An In atom (neighbours O at 2.12, 2.16, 2.19, 2.24, 2.25 and 2.27 Å; nearest metal Ga at 3.29 Å; 4.89 Å from the defect) at an O vacancy (charge +1; the missing O was bonded to 2 In and 2 Ga; nearest metals Ga at 1.8 Å, Ga at 2.2 Å, In at 2.5 Å, In at 2.6 Å and In at 3.6 Å) in a-InGaO (In:Ga = 3:1) was studied in HSE06 on r2SCAN geometries (remark: a learned potential made the glass; it may ionize in a larger cell; this form is never the stable one in HSE06), where its Ns↑ − Ns↓ in the atom's PAW sphere equals 0.004 electrons, its α minus β p-electron population in the atom's PAW sphere equals 0.002 electrons and its d spin density integrated over the atom's PAW sphere equals 0.001 electrons.
Within r2SCAN meta-GGA, a Zn atom (neighbours O at 1.92, 1.93, 1.99 and 2.08 Å; nearest metal Zn at 2.84 Å; 4.91 Å from the defect) at an O vacancy holding one H (charge 0; as H on metal; the missing O was bonded to 1 Ga and 3 Zn; nearest metals Ga at 1.8 Å, Zn at 1.9 Å, Zn at 2.4 Å, Zn at 2.7 Å and Ga at 2.9 Å) in amorphous In-Ga-Zn oxide (In:Ga:Zn = 1:3:6) (remark: a learned potential made the glass; it may ionize in a larger cell; this form is never the stable one in HSE06) is found to have a Ns↑ − Ns↓ in the atom's PAW sphere of 0.005 electrons, an α minus β p-electron population in the atom's PAW sphere of 0.003 electrons and a d spin density integrated over the atom's PAW sphere of 0.002 electrons.
Within HSE06 on r2SCAN geometries, an In atom (neighbours O at 2.15, 2.15, 2.20 and 2.48 Å; nearest metal Zn at 2.93 Å; 3.68 Å from the defect) with the most spin in its sphere at an O vacancy holding one H (charge 0; as H on metal; the missing O was bonded to 3 In and 1 Zn; nearest metals Zn at 1.6 Å, In at 2.1 Å, In at 2.2 Å, In at 3.6 Å and In at 3.6 Å) in amorphous In-Ga-Zn-O (In:Ga:Zn = 4:1:1) (remark: a learned potential made the glass; this form is never the stable one in HSE06) is found to have a Ns↑ − Ns↓ in the atom's PAW sphere of 0.171 electrons, an α minus β p-electron population in the atom's PAW sphere of 0.089 electrons and a d spin density integrated over the atom's PAW sphere of 0.004 electrons.
Within r2SCAN meta-GGA, a Zn atom (neighbours O at 1.89, 1.93, 2.03, 2.13 and 2.34 Å; nearest metal Ga at 2.86 Å; 4.34 Å from the defect) at interstitial H (charge 0; as H on metal; nearest metals Ga at 1.9 Å, Zn at 2.6 Å, Ga at 2.7 Å, Ga at 2.8 Å and In at 2.9 Å) in amorphous In-Ga-Zn oxide (In:Ga:Zn = 2:1:1) (remark: a learned potential made the glass; this form is never the stable one in HSE06) is found to have a Ns↑ − Ns↓ in the atom's PAW sphere of -0.001 electrons, an α minus β p-electron population in the atom's PAW sphere of 0.000 electrons and a d spin density integrated over the atom's PAW sphere of 0.006 electrons.
Within HSE06 on r2SCAN geometries, a Zn atom (neighbours O at 1.93, 1.97 and 2.03 Å; nearest metal Zn at 2.80 Å; 1.5 Å from the defect) with the most spin in its sphere at an O vacancy (charge +1; the missing O was bonded to 4 Zn; nearest metals Zn at 1.5 Å, Zn at 2.0 Å, Zn at 2.0 Å, Zn at 2.9 Å and Zn at 3.5 Å) in a-GaZnO (Ga:Zn = 1:5) (remark: a learned potential made the glass; this form is never the stable one in HSE06) is found to have a Ns↑ − Ns↓ in the atom's PAW sphere of 0.036 electrons, an α minus β p-electron population in the atom's PAW sphere of 0.046 electrons and a d spin density integrated over the atom's PAW sphere of 0.012 electrons.
Within HSE06 on r2SCAN geometries, an In atom (neighbours O at 2.08, 2.14, 2.26 and 2.32 Å; H at 2.01 Å; nearest metal Ga at 2.96 Å; 2.01 Å from the defect) at an O vacancy holding one H (charge 0; as H on metal; the missing O was bonded to 1 In, 1 Ga and 1 Zn; nearest metals Ga at 1.8 Å, In at 2.1 Å, Zn at 2.5 Å, Ga at 2.9 Å and Zn at 3.1 Å) in amorphous In-Ga-Zn-O (In:Ga:Zn = 1:2:1) (remark: a learned potential made the glass; it may ionize in a larger cell; this form is never the stable one in HSE06) is found to have a Ns↑ − Ns↓ in the atom's PAW sphere of 0.083 electrons, an α minus β p-electron population in the atom's PAW sphere of 0.039 electrons and a d spin density integrated over the atom's PAW sphere of 0.010 electrons.
Within r2SCAN meta-GGA, a Ga atom (neighbours O at 1.86, 1.92 and 1.94 Å; nearest metal Ga at 3.09 Å; 1.55 Å from the defect) with the most spin in its sphere at an O vacancy (charge +1; the missing O was bonded to 1 In and 2 Ga; nearest metals Ga at 1.5 Å, Ga at 2.5 Å, In at 2.6 Å, In at 3.4 Å and Ga at 3.6 Å) in a-InGaO (In:Ga = 1:5) (remark: a learned potential made the glass; this form is never the stable one in HSE06) is found to have a Ns↑ − Ns↓ in the atom's PAW sphere of 0.166 electrons, an α minus β p-electron population in the atom's PAW sphere of 0.111 electrons and a d spin density integrated over the atom's PAW sphere of 0.004 electrons.
An O atom (neighbours Ga at 1.84 Å (which has 4 O), In at 2.09 Å (5 O), In at 2.13 Å (4 O); 2.38 Å from the defect) at an O vacancy (charge +1; the missing O was bonded to 2 In, 1 Ga and 1 Zn; nearest metals In at 1.8 Å, In at 2.1 Å, Ga at 2.1 Å, Zn at 2.7 Å and In at 3.1 Å) in non-crystalline InGaZnO4 was studied in r2SCAN meta-GGA (remark: a learned potential made the glass), where its Ns↑ − Ns↓ in the atom's PAW sphere equals 0.008 electrons and its α minus β p-electron population in the atom's PAW sphere equals 0.077 electrons.